SnSe, doped with 10^20.03 cm⁻³ Na, grown at 400 °C with anion share 1; r²SCAN; log10 of the holes per cm³: 20.05; log10 of the compensating charge per cm³: 14.24; log10 of the solubility per cm³: 20.18; supersaturation: -0.0532 eV